Sr₃GeO in Imma, orthorhombic, silicon atom occupying a germanium lattice site, 1 of 8 replaced by SCAN+rVV10 → computed max. energy gap near E_F 0.395 eV, computed highest occupied to lowest unoccupied eigenvalue gap 0.395 eV
GaInCu₂S₄ in I4̄2m, tetragonal, silver atom occupying a copper lattice site, 1 of 8 replaced by HSE → computed max. energy gap near E_F 1.448 eV, computed highest occupied to lowest unoccupied eigenvalue gap 1.448 eV
ZnCd₂MgTe₄ in C2, monoclinic, bismuth atom occupying a tellurium lattice site (site 1 of 5), 1 of 16 replaced by HSE → computed max. energy gap near E_F 1.515 eV, computed highest occupied to lowest unoccupied eigenvalue gap 0.000 eV
La2Cl5At in Pm by HSE (remark: doubtful: this method may have relaxed the cell to another structure than the given one) → computed max. energy gap near E_F 3.828 eV, computed highest occupied to lowest unoccupied eigenvalue gap 3.828 eV
GaCd₂LiS₄ in I4̄2m, tetragonal, gold atom occupying a cadmium lattice site, 1 of 8 replaced by HSE → computed max. energy gap near E_F 2.042 eV, computed highest occupied to lowest unoccupied eigenvalue gap 0.000 eV, total magnetic moment per cell 1 Bohr magnetons, maximum local spin moment 0.258 Bohr magnetons
Al₂In₃NP₄ in Cm, monoclinic by HSE → computed max. energy gap near E_F 1.258 eV, computed highest occupied to lowest unoccupied eigenvalue gap 1.258 eV
Cs₂AsBr₅ in I4mm, tetragonal, neutral bromine monovacancy (site 2 of 2), calculated in a cell of 32 atoms by r²SCAN → computed max. energy gap near E_F 1.585 eV, computed highest occupied to lowest unoccupied eigenvalue gap 1.585 eV
GaBP₂ in Pmc2₁, orthorhombic, arsenic atom occupying a phosphorus lattice site (site 2 of 2), 1 of 16 replaced by DSH+SOC → computed max. energy gap near E_F 0.998 eV, computed highest occupied to lowest unoccupied eigenvalue gap 0.998 eV